Simulation summary

formula, space group, case, functional, remark, result, experimental value
InGa5N6, Cm, -, DFT-PBEsol, -, volume 12.0 Å³ per atom, -
In₂GaAl₃N₆ (indium gallium aluminum nitride), "Cm, no. 8", -, MACE-MPA-0+D3(BJ) (machine-learned potential), -, volume 12.1 Å³ per atom, -
Cr5FeSe3Te3, P3m1, -1.5% biaxial strain in the (0001) plane, DFT-PBEsol, -, "density of states within about 0.4 eV of the Fermi level 0.748 states/eV per atom; spin polarisation near the Fermi level 18.45 %; largest spin moment on one atom 3.147 μB; energy relative to the unstrained cell 3.137 meV/atom; mean in-plane stress, positive in tension -1.724 GPa", -
titanium(IV) oxide(B), "C2/m, no. 12", uniaxially strained by -3% along [010], DFT (r2SCAN), -, longest distance from Ti to its first shell of neighbours 2.188 Å; mean transverse strain 0.976 %, -
tin(II) oxide, -, "freestanding sheet, strained +1% along both in-plane axes", DFT (r2SCAN), -, electron affinity 2.99 eV, -
C1 I1 Y1, -, "freestanding sheet, +2.25% uniaxial strain along the shortest lattice vector", DFT-PBEsol, -, transverse strain in the plane -0.367 %, -
La₂ScAlO₆ (lanthanum scandium aluminum oxide), "P-6m2, no. 187", -, DFT (r2SCAN), -, mean electron effective mass 1.00 electron masses, -
W₃TaSi₈ (tungsten tantalum silicide), "P2/m, no. 10", -, RPBE, -, calculated band gap 0.00 eV, -
TaMo₃N₄ (tantalum molybdenum nitride), "P2/m, no. 10", uniaxially strained by +0.75% along [001], DFT-PBE, -, "density of states within about 0.2 eV of the Fermi level 0.497 states/eV per atom; energy relative to the unstrained cell 1.213 meV/atom; uniaxial stress, positive in tension 4.990 GPa", -
γ-CuBr, F-43m, "+3% biaxial strain in the (001) plane, other dimensions held", GFN1-xTB (tight binding), -, lowest optical phonon at the zone centre (negative if imaginary) 147.4 cm⁻¹, -
Sn₂PbSi (tin lead silicide), "R3m, no. 160", -, LAK, -, formation energy 0.23 eV per atom, -
Ge1 O6 Ti2, "C2, no. 5", -, mBJ, -, calculated band gap 4.63 eV, -
C1 Nb1 Pb1 Sn1, "P3m1, no. 156", -, DFT-PBE, -, density of states within about 0.2 eV of the Fermi level 0.637 states/eV per atom; mean Fermi velocity 4.244 10⁵ m/s, -
F2 H1 Li1, "R-3m, no. 166", -, revTPSS, -, calculated band gap 8.52 eV, -
Fe₅Co₄Pt intermetallic, "P4/mmm, no. 123", -, MS2, doubtful: it includes the strain energy of another functional's geometry, formation energy -0.20 eV per atom, -
Fe₂CoNiB₄ (iron cobalt nickel boride), "Pm, no. 6", strained +2.4% in shear between [100] and [010], DFT-PBEsol, -, density of states within about 0.2 eV of the Fermi level 0.526 states/eV per atom; spin polarisation near the Fermi level -59.58 %; largest spin moment on one atom 0.709 μB; energy relative to the unstrained cell 2.847 meV/atom; shear stress 4.942 GPa, -
zinc manganese oxide, "Imma, no. 74", -1% isotropic strain within the (001) plane, MS2, -, largest spin moment on one atom 4.185 μB, -
AuPdSn₂ intermetallic, "P-3m1, no. 164", at the lattice parameters of AuCuSn₂, DFT-PBE, -, calculated band gap 0.00 eV, -
MgZnO₂ (magnesium zinc oxide), "R-3m, no. 166", -3% isotropic strain within the (0001) plane, HSE06@PBE, -, calculated band gap 4.67 eV, Mg0.5Zn0.5O (alloy): band gap 4.5 eV (film)
Ge2 Hf1 Si1, "Pm, no. 6", -, DFT-PBE, -, density 6.799 g/cm³; mean distance to the nearest neighbour 2.535 Å; lattice constant a 3.024 Å; lattice constant b 4.034 Å; lattice constant c 7.136 Å; β of the conventional cell 99.21 °, -
YLaAl₂O₆ (yttrium lanthanum aluminum oxide), "P-3m1, no. 164", -, DFT-PBEsol, -, calculated band gap 3.32 eV, -
F1 Mg2 Mo1 P2, "P-6m2, no. 187", -, DFT-PBEsol, -, volume 16.8 Å³ per atom, -
HfSeTe, -, sheet, hybrid DFT (HSE06), -, calculated band gap 0.66 eV, -
Mg2 N4 Si1 Sn1, "I-4, no. 82", +2% isotropic strain within the (001) plane, DFT-PBEsol, -, calculated band gap 2.02 eV, -